Simulation summary

Q: What does r2SCAN+rVV10 give for C16H13CuIN2P (space group P-1)?
A: The H–C nearest-neighbor distance is 1.08 Å, the N–C nearest-neighbor distance is 1.34 Å, the shortest C–C bond length is 1.38 Å, the C–P nearest-neighbor distance is 1.82 Å, the N–Cu nearest-neighbor distance is 2.02 Å and the Cu–I nearest-neighbor distance is 2.58 Å.

Q: What does r²SCAN give for V₂Mn₄GeSi (space group No. 123)?
A: The Mn–Si nearest-neighbor distance is 2.58 Å, the V–Mn nearest-neighbor distance is 2.58 Å and the Mn–Ge nearest-neighbor distance is 2.61 Å.

Task: estimate the r²SCAN result for NiRh₄Ge₂ (space group No. 166).
Answer: Rh–Ge nearest-neighbor distance 2.46 Å and Ni–Rh nearest-neighbor distance 2.51 Å

Task: estimate the r²SCAN result for TiTa2 (space group P42/mnm).
Answer: shortest Ta–Ta bond length 2.57 Å and shortest Ti–Ti bond length 2.73 Å

Q: What does r²SCAN give for LaMg₆In₄ (space group No. 187)?
A: The Mg–In nearest-neighbor distance is 2.87 Å and the La–In nearest-neighbor distance is 3.61 Å.

Q: What does r²SCAN give for NpGe₃ (space group No. 221)?
A: The Np–Ge nearest-neighbor distance is 3.01 Å.

Task: estimate the r2SCAN+rVV10 result for CsKAgI₃ (space group No. 11).
Answer: Ag–I nearest-neighbor distance 2.84 Å, K–I nearest-neighbor distance 3.42 Å and Cs–I nearest-neighbor distance 3.75 Å

Task: estimate the r²SCAN result for V6CN2 (space group P42/mnm).
Answer: V–N nearest-neighbor distance 1.96 Å and V–C nearest-neighbor distance 1.97 Å